Calculated properties

formula	symmetry	case	functional	result
CsKSb2SSe3	P1	-2.25% biaxial strain in the (001) plane, other dimensions held	GGA-PBEsol	strain energy 2.621 meV atom⁻¹; direction-averaged in-plane stress σip (positive for tension) -0.545 GPa
CsPRb2	Fm-3m	-	PET-OMat-S (machine-learned potential)	lowest Γ-point phonon frequency excluding acoustic modes (imaginary reported as negative) 54.14 1/cm